Computed values

[DD-PBE0 on HSE06 geometries] wurtzite GaN in P63mc, Ru_i center, charge +1, spin 1/2, about Cs symmetry, nucleus: Ga with 4 N at 1.83 to 2.08 Å and 1 Ru at 2.28 Å, 2.28 Å from the atom with the most spin (remark: this charge is never the stable one): ⁶⁹Ga quadrupolar coupling constant CQ = -69.7 MHz, ∫(ρ↑ − ρ↓) dV over the atom's Voronoi cell = -0.003 electrons